An O atom (bonded to 2 In and 1 Ga; 3.43 Å from the defect) at interstitial H (charge +1; as a hydroxyl; nearest metals In at 2.5 Å, In at 2.6 Å, Ga at 2.6 Å, In at 3.0 Å and In at 3.3 Å) in a-InGaO (In:Ga = 2:1) was studied in r2SCAN meta-GGA (remark: such values missed their lab check; a learned potential made the glass), where its quadrupole coupling C_Q of ¹⁷O equals 5.43 MHz and its field-gradient asymmetry η equals 0.56. An O atom (bonded to 1 In and 2 Zn at 1.91 to 2.14 Å) in a-InZnO (In:Zn = 2:1) (pristine, quenched model 3) was studied in r2SCAN meta-GGA (remark: such values missed their lab check; a learned potential made the glass), where its quadrupole coupling C_Q of ¹⁷O equals 2.41 MHz and its field-gradient asymmetry η equals 0.42. Within HSE06 on r2SCAN geometries, an O atom (bonded to 3 In; 2.54 Å from the defect) at an O vacancy (charge +2; the missing O was bonded to 2 In and 2 Ga; nearest metals Ga at 2.3 Å, In at 2.3 Å, Ga at 2.4 Å, In at 2.6 Å and Ga at 3.4 Å) in a-InGaO (In:Ga = 3:1) (remark: such values missed their lab check; a learned potential made the glass; includes a lasting rearrangement of the glass) is found to have a quadrupole coupling C_Q of ¹⁷O of 4.84 MHz. Within HSE06 on r2SCAN geometries, an O atom (bonded to 4 Zn; 3.35 Å from the defect) at an O vacancy holding two H (charge 0; as two H on metals; the missing O was bonded to 1 In and 3 Zn; nearest metals Zn at 1.8 Å, In at 1.8 Å, Zn at 2.2 Å, Zn at 2.7 Å and In at 3.2 Å) in a-InZnO (In:Zn = 1:2) (remark: such values missed their lab check; a learned potential made the glass) is found to have a quadrupole coupling C_Q of ¹⁷O of 1.67 MHz. Within LAK on r2SCAN geometries, an O atom (bonded to 1 In, 1 Ga and 2 Zn; 2.99 Å from the defect) at an O vacancy holding one H (charge -1; as H on metal; the missing O was bonded to 2 In and 2 Zn; nearest metals Zn at 1.9 Å, In at 2.1 Å, Zn at 2.7 Å, In at 3.0 Å and Ga at 3.2 Å) in amorphous mixed oxide of indium, gallium and zinc in the atomic proportions 1:1:2 (remark: such values missed their lab check; a learned potential made the glass; metals trap two of the electrons, and in HSE06 such forms are almost never as stable as charge +1) is found to have a quadrupole coupling C_Q of ¹⁷O of 1.82 MHz. Within HSE06 on r2SCAN geometries, an O atom (bonded to 2 In, 1 Ga and 1 Zn at 1.93 to 2.36 Å) in amorphous mixed oxide of indium, gallium and zinc in the atomic proportions 1:4:1 (pristine, quenched model 3) (remark: such values missed their lab check; a learned potential made the glass) is found to have a quadrupole coupling C_Q of ¹⁷O of 4.15 MHz. Within HSE06 on r2SCAN geometries, an O atom (bonded to 1 In, 2 Ga and 1 Zn; 2.37 Å from the defect) at an O vacancy holding two H (charge 0; as two H on metals; the missing O was bonded to 2 Ga and 2 Zn; nearest metals Zn at 1.9 Å, Ga at 2.0 Å, Ga at 2.1 Å, Zn at 2.4 Å and Zn at 3.4 Å) in amorphous mixed oxide of indium, gallium and zinc in the atomic proportions 1:3:2 (remark: such values missed their lab check; a learned potential made the glass) is found to have a quadrupole coupling C_Q of ¹⁷O of 3.51 MHz. Within r2SCAN meta-GGA, an O atom (bonded to 2 In and 1 Ga at 1.84 to 2.11 Å) in amorphous In-Ga-Zn oxide (In:Ga:Zn = 3:2:1) (defect-free, quenched sample 6) (remark: such values missed their lab check; a learned potential made the glass) is found to have a quadrupole coupling C_Q of ¹⁷O of 5.97 MHz and a field-gradient asymmetry η of 0.45. Within HSE06 on r2SCAN geometries, an O atom (bonded to 2 In and 1 Ga; 2.52 Å from the defect) at an O vacancy holding one H (charge +1; as H on metal; the missing O was bonded to 2 In and 2 Ga; nearest metals Ga at 1.9 Å, Ga at 2.2 Å, In at 2.4 Å, In at 2.4 Å and Zn at 3.5 Å) in amorphous In-Ga-Zn oxide (In:Ga:Zn = 2:3:1) (remark: such values missed their lab check; a learned potential made the glass) is found to have a quadrupole coupling C_Q of ¹⁷O of 5.53 MHz. Within HSE06 on r2SCAN geometries, an O atom (bonded to 2 In and 1 Ga; 3.87 Å from the defect) at interstitial H (charge -1; as H on metal; nearest metals Zn at 1.6 Å, In at 2.0 Å, Zn at 2.4 Å, Zn at 2.6 Å and Zn at 3.2 Å) in amorphous mixed oxide of indium, gallium and zinc in the atomic proportions 5:1:6 (remark: such values missed their lab check; a learned potential made the glass; usually not the lowest form at this charge; includes a lasting rearrangement of the glass) is found to have a quadrupole coupling C_Q of ¹⁷O of -5.24 MHz. Within r2SCAN meta-GGA, an O atom (bonded to 3 In and 1 Zn; 1.63 Å from the defect) at an O vacancy holding two H (charge 0; as two H on metals; the missing O was bonded to 3 In; nearest metals In at 1.8 Å, In at 2.2 Å, In at 2.3 Å, In at 3.1 Å and In at 3.3 Å) in a-InZnO (In:Zn = 5:1) (remark: such values missed their lab check; a learned potential made the glass; includes a lasting rearrangement of the glass) is found to have a quadrupole coupling C_Q of ¹⁷O of -2.37 MHz and a field-gradient asymmetry η of 0.88. Within r2SCAN meta-GGA, an O atom (neighbours Ga at 1.82 Å (which has 4 O), Ga at 1.84 Å (4 O); 3.78 Å from the defect) at an O vacancy (charge 0; the missing O was bonded to 2 In and 1 Ga; nearest metals In at 1.6 Å, Ga at 1.8 Å, In at 2.7 Å, Ga at 3.0 Å and Ga at 3.3 Å) in a-InGaO (In:Ga = 1:2) (remark: such values missed their lab check; a learned potential made the glass) is found to have a quadrupole coupling C_Q of ¹⁷O of 4.18 MHz and a field-gradient asymmetry η of 0.86. Within HSE06 on r2SCAN geometries, an O atom (bonded to 4 In at 2.10 to 2.40 Å) in amorphous mixed oxide of indium, gallium and zinc in the atomic proportions 3:1:1 (pristine, quenched model 6) (remark: such values missed their lab check; a learned potential made the glass) is found to have a quadrupole coupling C_Q of ¹⁷O of 2.09 MHz. An O atom (of a hydroxyl; neighbours Ga at 1.87 Å (which has 4 O), In at 2.17 Å (6 O); H at 0.983 Å; 0.98 Å from the defect) at interstitial H (charge +1; as a hydroxyl; nearest metals Ga at 2.3 Å, In at 2.6 Å, In at 2.8 Å, Ga at 3.1 Å and In at 3.2 Å) in amorphous mixed oxide of indium, gallium and zinc in the atomic proportions 2:1:1 was studied in LAK on r2SCAN geometries (remark: such values missed their lab check; a learned potential made the glass; includes a lasting rearrangement of the glass), where its quadrupole coupling C_Q of ¹⁷O equals 6.29 MHz and its field-gradient asymmetry η equals 0.81. Within r2SCAN meta-GGA, an O atom (bonded to 4 Zn; 3.85 Å from the defect) at interstitial H (charge +1; as a hydroxyl; nearest metals Zn at 2.3 Å, In at 2.5 Å, In at 2.5 Å, In at 2.7 Å and In at 2.8 Å) in a-InZnO (In:Zn = 1:3) (remark: such values missed their lab check; a learned potential made the glass) is found to have a quadrupole coupling C_Q of ¹⁷O of 1.54 MHz and a field-gradient asymmetry η of 0.51. An O atom (bonded to 2 Ga and 1 Zn; 3.90 Å from the defect) at interstitial H (charge -1; as a hydroxyl; nearest metals Ga at 2.4 Å, Zn at 2.4 Å, Zn at 2.5 Å, Ga at 3.0 Å and Ga at 3.4 Å) in amorphous Ga-Zn oxide (Ga:Zn = 2:1) was studied in r2SCAN meta-GGA (remark: such values missed their lab check; a learned potential made the glass; metals trap two of the electrons; includes a lasting rearrangement of the glass), where its quadrupole coupling C_Q of ¹⁷O equals 6.06 MHz and its field-gradient asymmetry η equals 0.18. An O atom (bonded to 1 In and 3 Zn; 3.05 Å from the defect) at an O vacancy (charge +2; the missing O was bonded to 2 In and 2 Zn; nearest metals Zn at 2.1 Å, In at 2.3 Å, In at 2.3 Å, Zn at 2.4 Å and Zn at 3.5 Å) in amorphous mixed oxide of indium, gallium and zinc in the atomic proportions 2:1:3 was studied in HSE06 on r2SCAN geometries (remark: such values missed their lab check; a learned potential made the glass), where its quadrupole coupling C_Q of ¹⁷O equals -2.49 MHz. An O atom (bonded to 1 In, 1 Ga and 2 Zn; 3.75 Å from the defect) at interstitial H (charge -1; as a hydroxyl; nearest metals Zn at 2.5 Å, Zn at 2.6 Å, In at 2.7 Å, In at 2.8 Å and In at 3.1 Å) in amorphous mixed oxide of indium, gallium and zinc in the atomic proportions 1:3:6 was studied in LAK on r2SCAN geometries (remark: such values missed their lab check; a learned potential made the glass; metals trap two of the electrons, and in HSE06 such forms are almost never as stable as charge +1), where its quadrupole coupling C_Q of ¹⁷O equals -1.57 MHz. Within r2SCAN meta-GGA, an O atom (bonded to 2 In and 1 Ga; 2.55 Å from the defect) at interstitial H (charge -1; as H on metal; nearest metals Ga at 1.6 Å, In at 2.0 Å, In at 3.1 Å, In at 3.3 Å and In at 3.4 Å) in amorphous mixed oxide of indium, gallium and zinc in the atomic proportions 4:1:1 (remark: such values missed their lab check; a learned potential made the glass; usually not the lowest form at this charge; includes a lasting rearrangement of the glass) is found to have a quadrupole coupling C_Q of ¹⁷O of 4.93 MHz and a field-gradient asymmetry η of 0.61. Within LAK on r2SCAN geometries, an O atom (bonded to 4 Zn; 2.82 Å from the defect) at an O vacancy (charge 0; the missing O was bonded to 4 Zn; nearest metals Zn at 1.7 Å, Zn at 1.8 Å, Zn at 1.9 Å, Zn at 2.1 Å and Zn at 3.2 Å) in a-InZnO (In:Zn = 1:5) (remark: such values missed their lab check; a learned potential made the glass; it may ionize in a larger cell; the sign means little, as η is near 1) is found to have a quadrupole coupling C_Q of ¹⁷O of 2.13 MHz. An O atom (bonded to 1 Ga and 3 Zn; 3.36 Å from the defect) at interstitial H (charge +1; as a hydroxyl; nearest metals Zn at 2.5 Å, Ga at 2.5 Å, Zn at 2.5 Å, Zn at 2.6 Å and Zn at 2.7 Å) in a-GaZnO (Ga:Zn = 1:5) was studied in LAK on r2SCAN geometries (remark: such values missed their lab check; a learned potential made the glass), where its quadrupole coupling C_Q of ¹⁷O equals 1.26 MHz. Within r2SCAN meta-GGA, an O atom (bonded to 1 Ga and 3 Zn; 3.84 Å from the defect) at interstitial H (charge -1; as a hydroxyl; nearest metals Ga at 2.3 Å, Zn at 2.4 Å, Zn at 2.6 Å, Zn at 2.7 Å and Zn at 2.9 Å) in a-GaZnO (Ga:Zn = 1:1) (remark: such values missed their lab check; a learned potential made the glass; metals trap two of the electrons) is found to have a quadrupole coupling C_Q of ¹⁷O of -3.28 MHz and a field-gradient asymmetry η of 0.84. An O atom (bonded to 2 In and 2 Zn at 1.99 to 2.28 Å) in amorphous mixed oxide of indium, gallium and zinc in the atomic proportions 5:1:3 (pristine, quenched model 5) was studied in r2SCAN meta-GGA (remark: such values missed their lab check; a learned potential made the glass), where its quadrupole coupling C_Q of ¹⁷O equals -1.55 MHz and its field-gradient asymmetry η equals 0.76. Within HSE06 on r2SCAN geometries, an O atom (bonded to 3 In; 3.56 Å from the defect) at an O vacancy holding one H (charge -1; as H on metal; the missing O was bonded to 3 In and 1 Ga; nearest metals In at 1.8 Å, Ga at 1.9 Å, In at 2.4 Å, In at 2.8 Å and In at 3.4 Å) in amorphous mixed oxide of indium, gallium and zinc in the atomic proportions 10:1:1 (remark: such values missed their lab check; a learned potential made the glass; it may ionize in a larger cell; metals trap two of the electrons, and in HSE06 such forms are almost never as stable as charge +1) is found to have a quadrupole coupling C_Q of ¹⁷O of 5.77 MHz. An O atom (bonded to 1 In, 1 Ga and 2 Zn; 2.95 Å from the defect) at an O vacancy holding one H (charge -1; as H on metal; the missing O was bonded to 2 In and 1 Ga; nearest metals Ga at 1.6 Å, In at 1.6 Å, In at 2.8 Å, Ga at 3.2 Å and Zn at 3.5 Å) in amorphous In-Ga-Zn oxide (In:Ga:Zn = 2:1:2) was studied in LAK on r2SCAN geometries (remark: such values missed their lab check; a learned potential made the glass; it may ionize in a larger cell; metals trap two of the electrons, and in HSE06 such forms are almost never as stable as charge +1), where its quadrupole coupling C_Q of ¹⁷O equals 3.38 MHz. Within HSE06 on r2SCAN geometries, an O atom (bonded to 4 Zn at 1.93 to 1.99 Å) in amorphous In-Ga-Zn oxide (In:Ga:Zn = 1:1:4) (defect-free, quenched sample 6) (remark: such values missed their lab check; a learned potential made the glass) is found to have a quadrupole coupling C_Q of ¹⁷O of 1.18 MHz. Within LAK on r2SCAN geometries, an O atom (bonded to 4 In; 3.44 Å from the defect) at an O vacancy holding two H (charge +2; as one H on metal and a hydroxyl; the missing O was bonded to 4 In; nearest metals In at 2.1 Å, In at 2.1 Å, In at 2.4 Å, In at 2.6 Å and In at 3.5 Å) in amorphous-phase In2O3 (remark: such values missed their lab check; a learned potential made the glass) is found to have a quadrupole coupling C_Q of ¹⁷O of 1.21 MHz. Within HSE06 on r2SCAN geometries, an O atom (bonded to 1 In and 2 Ga; 3.71 Å from the defect) at an O vacancy holding one H (charge +1; as H on metal; the missing O was bonded to 1 In and 2 Ga; nearest metals Ga at 1.9 Å, In at 2.2 Å, Ga at 2.4 Å, Ga at 2.9 Å and Ga at 3.5 Å) in a-InGaO (In:Ga = 1:1) (remark: such values missed their lab check; a learned potential made the glass) is found to have a quadrupole coupling C_Q of ¹⁷O of 4.54 MHz. An O atom (bonded to 3 Ga; 3.29 Å from the defect) at an O vacancy holding two H (charge +2; as one H on metal and a hydroxyl; the missing O was bonded to 3 Ga; nearest metals Ga at 1.9 Å, Ga at 1.9 Å, Ga at 3.1 Å, Ga at 3.8 Å and Ga at 3.9 Å) in a-InGaO (In:Ga = 1:5) was studied in r2SCAN meta-GGA (remark: such values missed their lab check; a learned potential made the glass), where its quadrupole coupling C_Q of ¹⁷O equals 5.17 MHz and its field-gradient asymmetry η equals 0.60. An O atom (bonded to 3 Ga; 3.92 Å from the defect) at an O vacancy holding one H (charge -1; as H on metal; the missing O was bonded to 3 Ga; nearest metals Ga at 1.4 Å, Ga at 1.5 Å, Ga at 2.6 Å, Ga at 2.8 Å and Ga at 3.4 Å) in amorphous-phase Ga2O3 was studied in LAK on r2SCAN geometries (remark: such values missed their lab check; a learned potential made the glass; the structure isn't a minimum in HSE06; metals trap two of the electrons), where its quadrupole coupling C_Q of ¹⁷O equals -4.33 MHz. An O atom (bonded to 1 In, 1 Ga and 1 Zn; 2.83 Å from the defect) at an O vacancy with one H 2.2 Å away (charge -1; as H on metal; the missing O was bonded to 2 Ga and 1 Zn; the metals nearest to the vacant site are Ga at 1.6 Å, Ga at 1.6 Å, Zn at 2.1 Å, Ga at 3.2 Å and Zn at 3.4 Å) in InGaZnO4 quenched into the amorphous state at 3 K ps⁻¹ was studied in LAK on r2SCAN geometries (remark: such values missed their lab check; a learned potential made the glass; metals trap two of the electrons, and in HSE06 such forms are almost never as stable as charge +1), where its quadrupole coupling C_Q of ¹⁷O equals -4.63 MHz. An O atom (neighbours Ga at 1.84 Å (which has 4 O), Ga at 1.92 Å (4 O), Ga at 1.93 Å (4 O); 2.0 Å from the defect) at an O vacancy holding one H (charge +1; as H on metal; the missing O was bonded to 3 Ga; nearest metals Ga at 1.9 Å, Ga at 2.0 Å, Ga at 2.3 Å, Ga at 3.4 Å and Ga at 3.4 Å) in a-GaZnO (Ga:Zn = 5:1) was studied in LAK on r2SCAN geometries (remark: such values missed their lab check; a learned potential made the glass), where its quadrupole coupling C_Q of ¹⁷O equals 6.06 MHz and its field-gradient asymmetry η equals 0.44.